Calculated properties

Calculations on interstitial hydrogen in periclase (MgO) (charge +1, no free-carrier scattering, 1e20 defects/cm³) with PBEsol (partly with r2SCAN force constants) + T-matrix and Boltzmann transport (remark: the same calculation in r2SCAN missed its lab check on dopants that give free carriers; the defect's scattering is probably a little low) yield an average phonon-defect scattering rate at 2 THz of 1.6 ns⁻¹, an average phonon-defect scattering rate at 3 THz of 10 ns⁻¹, an average phonon-defect scattering rate at 4 THz of 41 ns⁻¹, an average phonon-defect scattering rate at 6 THz of 120 ns⁻¹, an average phonon-defect scattering rate at 8 THz of 83 ns⁻¹ and an average phonon-defect scattering rate at 12 THz of 130 ns⁻¹.
With ωB97X-D3(BJ), we obtain for the NbHI₄···AlH₂I product complex formed by gas-phase ligand exchange between NbI₅ and AlH₃ (singlet) an I–Al Mayer BO (additional inter-reactant bond) of 0.71 and a Hirshfeld partial charge summed over the first reactant's atoms of 0.08 e.
Calculations on the etch step (*Si)3SiH + I(g) → (*Si)3Si• + HI(g) (I• taking H) on H-terminated Si(111) (one H per surface Si atom) (1.15 nm² cell) with HSE06-D3(BJ)//r2SCAN+rVV10 (remark: its k-points omit Γ, so the gap may be too wide) yield a theoretical HOMO–LUMO gap of the thin slab before the step, including surface states of 1.85 eV, a highest occupied level of the slab relative to the vacuum level before reaction of -5.27 eV, a lowest unoccupied level of the slab relative to the vacuum level before reaction of -3.42 eV, a theoretical electronic band gap of the thin slab model at the end of the step, including surface states, with any evolved gas removed of 1.52 eV, a slab HOMO energy vs. vacuum after reaction, with any gas-phase product removed of -5.30 eV and a lowest unoccupied eigenvalue of the reacted slab, referenced to the vacuum level, with no gas-phase products present of -3.78 eV.
With HSE06 on r2SCAN geometries, we obtain for an In atom (with a share of the trapped electrons; neighbours O at 2.13, 2.14 and 2.15 Å; nearest metal Ga at 2.64 Å; 2.62 Å from the defect) at interstitial H (charge -1; as a hydroxyl; nearest metals Zn at 2.5 Å, Ga at 2.5 Å, In at 2.6 Å, In at 2.7 Å and Zn at 3.0 Å) in amorphous InGaZnO₄ with a low mass density of 5.24 g cm⁻³ (remark: such values missed their lab check, which had only other elements; a learned potential made the glass; metals trap two of the electrons, and in HSE06 such forms are almost never as stable as charge +1; includes a lasting rearrangement of the glass; the sign means little, as η is near 1) a C_Q(¹¹⁵In) of 272 MHz and an electric-field-gradient (EFG) asymmetry η of 0.95.
With rev-vdW-DF2 on r2SCAN+rVV10 geometries, we obtain for one Y atom on a freestanding ML h-BN membrane with a double-vacancy (DV) defect (remark: the same calculation in r2SCAN+rVV10 missed its lab check) an E_sheet + E_free atom − E_sheet+atom at the most stable site of 8.36 eV, an energy of the transition state for crossing the sheet, with the free atom as zero of -6.12 eV, a lowest-energy-site energy with respect to an adatom on the pristine monolayer of -7.79 eV and an energy at the through-sheet saddle point with respect to an adatom on the defect-free sheet of -5.55 eV.
Calculations on the band of the O-H stretch of hydrogen-bonded OH bonded to Si (the higher in wavenumber of 2 such; one mode per cell) at the reacting site after the step O-H* + SiH3(NiPr2) → O-SiH3* + HNiPr2 on a-SiO₂ with 4.1 surface OH sites per nm² (1.5 nm² cell) with r2SCAN+rVV10 (remark: not checked against measurements; one small patch, and a learned potential made the glass; the product may have lower forms) yield an IR intensity per cell with the field normal to the surface of 13 km/mol.
With r2SCAN on r2SCAN+rVV10 geometries, we obtain for the reaction Si-C + HF → Si-F + H-C of one molecule with one Si-C bond in amorphous SiOCN with 11 at.% H (Si₄₀O₄₀N₁₈C₁₀H₁₄ model) (at one 1.86 Å bond picked as typical, with the attacked Si bonded to 2 O, 1 N and 1 C, and the leaving C to 2 H and 2 Si at angles of 109°, 110° and 112° to the bond) (remark: the same calculation in r2SCAN+rVV10 missed its lab check on reaction energies; the glass is a bond-switching model) an energy of reaction from the separated gas molecule and glass, negative when energetically favored of -0.56 eV.
Calculations on the gas-phase EI fragmentation pathway SbCl₂(NCO) + e⁻ → [SbCl₂]⁺ + NCO + 2e⁻ with CCSD(T)//ωB97X-D3(BJ) (remark: not checked against measurements) yield a 0 K thermochemical threshold energy of 11.69 eV.